Calculated properties

## Cu4LaLi2P4Y (P-3m1, No. 164), 1 + 1 superlattice
HSE results
remark: doubtful: it includes the strain energy of another functional's geometry
energy of formation: -0.93 eV/atom